HSE06-D3(BJ)//r2SCAN+rVV10 gives the reaction AsH2C(CH3)3(g) → AsHC(CH3)3* + H* (dissociative adsorption) at facing atoms of two dimer rows (bare Si and bare Si) on clean silicon (001) surface with the 2×1 reconstruction (simulation cell of area 2.36 nm²) (remark: a state with two lone dangling bonds may have a lower, spin-polarized form; its k-points omit Γ, so the gap may be too wide) a computed electronic gap of the thin slab model with its surface states after reaction and before any product desorbs of 0.94 eV.
HSE06-D3(BJ)//r2SCAN+rVV10 gives the etch step (*O)2SiF2 + HBr(g) → (*O)SiBrF2 + *OH (HBr breaking the Si-O back bond; once the site has reacted with 1 HF) on amorphous SiO<sub>2</sub> surface with a coverage of 4.1 OH/nm² (site: Si, initial bonds: F 1.57 Å, F 1.58 Å, O 1.60 Å, O 1.61 Å, bond broken: 1.61 Å, cell area: 1.45 nm²) (remark: one patch of a glass that a learned potential made; one site of one small amorphous model; the surface is metastable, as it has a lower form) a computed energy gap E<sub>g</sub> of the thin slab with its surface states prior to the reaction of 7.42 eV, a slab HOMO energy vs. vacuum before the reaction step of -8.96 eV, an E<sub>LUMO</sub> − E<sub>vac</sub> of the slab before reaction of -1.54 eV, a computed electronic band gap of the thin slab in the transition structure, with surface states included of 5.90 eV and a computed post-reaction thin-slab bandgap (products adsorbed, surface states included) of 7.47 eV.